DFT results

[GGA-PBEsol] LaAsP2 (C2/m, #12), biaxially strained by -1.5% in the (010) plane: V/N = 20 Å3/atom